Computed values

r2SCAN+rVV10 predicts that the Ti-terminated 312 MAX-type Ti₃AlC₂(0001)/CoAl(110) interface has a work of separation of 4.64 J/m², a work of adhesion (at most twice the metal's surface energy) of 4.64 J/m² and a spacing of 2.33 Å.